Calculated properties

low quartz (silicon dioxide), Cd_Si defect, charge state +2, total spin 2, approximate point group C2 | DFT-HSE06 (remark: a lower, rearranged state exists; the ground state is unsure) | net spin on all the Cd atoms: 0.01 electrons | net spin on all the O atoms: 4.04 electrons | net spin on all the Si atoms: -0.06 electrons